Computed values

We ran DFT (r2SCAN) on a neutral Ge interstitial in GeSb2Se4 in R-3m (under +1.5% of biaxial strain in the (0001) plane (on the ordered crystal's own axes), 28-atom cell) and found that its density of states within about 0.4 eV of the Fermi level is 0.390 states/eV per atom.
We ran DFT-PBE on the neutral tellurium vacancy (VTe) (site 3 of 5) in GaAuSc2Te5 in P3m1 (36-atom cell) and found that its density of states within about 0.4 eV of the Fermi level is 0.322 states/eV per atom.
We ran DFT-PBEsol on a neutral silicon-on-tin antisite (SiSn) (next to 3 Ge and 1 Si) in Sn2GeSi in P3m1 (32-atom cell) and found that its density of states within about 0.4 eV of the Fermi level is 0.166 states/eV per atom.
We ran DFT-PBEsol on a neutral H interstitial in Au2Cu in P-3m1 (27-atom cell) and found that its density of states within about 0.4 eV of the Fermi level is 0.282 states/eV per atom.
We ran DFT (r2SCAN) on PbSi5 in P3m1 and found that its density of states within about 0.4 eV of the Fermi level is 0.110 states/eV per atom.
When a vanadium-for-manganese substitution in Heusler Co2MnGe (12.5% V) is calculated with DFT-PBEsol, the density of states within about 0.4 eV of the Fermi level is 0.453 states/eV per atom, the spin polarisation near the Fermi level is 46.66 %, the net spin moment of the cell is 38 μB and the largest spin moment on one atom is 2.976 μB.
When CsCl-type CdSr is calculated with DFT-PBE, the density of states within about 0.4 eV of the Fermi level is 0.752 states/eV per atom, the Drude plasma energy (mean over directions) is 4.778 eV and the resistivity times mean free path, ρλ (mean over directions) is 14.92 10⁻¹⁶ Ω m².
When a nitrogen-for-oxygen substitution (NO) in α-SnO (12.5% N) is calculated with r²SCAN+D3(BJ), the density of states within about 0.4 eV of the Fermi level is 0.102 states/eV per atom.
We ran DFT-PBE on fcc In and found that its density of states within about 0.4 eV of the Fermi level is 0.500 states/eV per atom.
We ran PBE+rVV10L on an indium-for-aluminum substitution (InAl) in AlPt3 in Pm-3m (1 in 8) and found that its density of states within about 0.4 eV of the Fermi level is 0.619 states/eV per atom.
We ran DFT-PBE on the neutral nitrogen vacancy (VN) in ZrHfN2 in I41/amd (32-atom cell) and found that its density of states within about 0.4 eV of the Fermi level is 0.327 states/eV per atom.
We ran r²SCAN+D3(BJ) on an arsenic-for-selenium substitution (AsSe) (next to 3 W) in WNbSe4 in P-6m2 (1 in 16) and found that its density of states within about 0.4 eV of the Fermi level is 0.507 states/eV per atom.
We ran DFT (r2SCAN) on the neutral oxygen vacancy (VO) (next to 1 Ta and 2 W) in WTaO4 in Cmmm (24-atom cell) and found that its density of states within about 0.4 eV of the Fermi level is 0.266 states/eV per atom.
When Hg2SnCdTe2S2 in P4/mmm is calculated with DFT-PBE, the density of states within about 0.4 eV of the Fermi level is 0.269 states/eV per atom.
We ran DFT-PBEsol on the neutral aluminum vacancy (VAl) in AlZr2N in P63/mmc (32-atom cell) and found that its density of states within about 0.4 eV of the Fermi level is 0.469 states/eV per atom.
We ran DFT (LDA) on neutral interstitial hydrogen (H_i) in Pb2Ag5O6 in P-31m (26-atom cell) and found that its density of states within about 0.4 eV of the Fermi level is 0.156 states/eV per atom.
When an antimony-for-silicon substitution (SbSi) (10-fold site) in Ta5Si3 in Fmmm (1 in 12) is calculated with DFT-PBEsol, the density of states within about 0.4 eV of the Fermi level is 0.387 states/eV per atom.
When C14 Ru2Sc is calculated with DFT-PBEsol, the density of states within about 0.4 eV of the Fermi level is 1.019 states/eV per atom.
When MoW2NbSe8 in Pmm2 is calculated with GFN1-xTB (tight binding), the density of states within about 0.4 eV of the Fermi level is 0.344 states/eV per atom.
When the neutral tantalum vacancy (VTa) in C14 Cr2Ta (36-atom cell) is calculated with DFT-PBEsol, the density of states within about 0.4 eV of the Fermi level is 0.923 states/eV per atom.
We ran optB88-vdW on a neutral Fe vacancy in FeI2 in P-3m1 (24-atom cell) and found that its density of states within about 0.4 eV of the Fermi level is 1.030 states/eV per atom, its spin polarisation near the Fermi level is -20.97 %, its net spin moment of the cell is 3.166 μB and its largest spin moment on one atom is 3.515 μB.
We ran vdW-DF on VTaTi2Si4 in Pmmm and found that its density of states within about 0.4 eV of the Fermi level is 0.619 states/eV per atom.
When WTaSSe3 in P3m1 is calculated with DFT (r2SCAN) (remark: doubtful), the density of states within about 0.4 eV of the Fermi level is 0.361 states/eV per atom.
When a chlorine-for-boron substitution (ClB) (site 1 of 2) in NbTaB2 in Amm2 (7.14% Cl) is calculated with DFT-PBE, the density of states within about 0.4 eV of the Fermi level is 0.337 states/eV per atom.
We ran AM05 on Hf2CSn MAX phase in P63/mmc (remark: doubtful) and found that its density of states within about 0.4 eV of the Fermi level is 0.351 states/eV per atom.
We ran DFT-PBEsol on a neutral barium-on-strontium antisite (BaSr) (next to 4 Ba and 4 Sr) in Sr3Ba in Fm-3m (32-atom cell) and found that its density of states within about 0.4 eV of the Fermi level is 1.362 states/eV per atom.
We ran DFT-PBEsol on a gallium-for-magnesium substitution (GaMg) in AlMn3Mg2Se8 in R-3m (1 in 4) and found that its density of states within about 0.4 eV of the Fermi level is 0.415 states/eV per atom, its spin polarisation near the Fermi level is 41.08 %, its net spin moment of the cell is 24.27 μB and its largest spin moment on one atom is 3.778 μB.
We ran rSCAN on a neutral tin-on-germanium antisite (SnGe) (next to 1 Ge and 3 Sn) in SnGe3 in P63mc (32-atom cell) and found that its density of states within about 0.4 eV of the Fermi level is 0.075 states/eV per atom.
We ran DFT-PBE on a neutral Te vacancy in Hf2SSe2Te in P3m1 (under +1.2% of biaxial strain in the (0001) plane (on the ordered crystal's own axes), 24-atom cell) (remark: doubtful) and found that its density of states within about 0.4 eV of the Fermi level is 0.327 states/eV per atom.
We ran DFT (LDA) on Sn3AlZr5 in P63/mcm and found that its density of states within about 0.4 eV of the Fermi level is 0.599 states/eV per atom.
When the neutral magnesium vacancy (VMg) in cubic SnMg2 (24-atom cell) is calculated with WC (remark: doubtful), the density of states within about 0.4 eV of the Fermi level is 0.248 states/eV per atom.
We ran DFT-PBEsol on a boron-for-carbon substitution (BC) (site 3 of 3) in Ta4ZrC5 in R-3m (20% B) and found that its density of states within about 0.4 eV of the Fermi level is 0.300 states/eV per atom.